Calculated properties

Mo1 Nb10 (C2/m), at 6 GPa / r²SCAN / mean density of states in a window of roughly ±0.4 eV centred on E_F 1.215 states/eV per atom
Se1 Sn1 Te1 Tl2 (P21/m) / r2SCAN50 / calculated electronic band gap 2.50 eV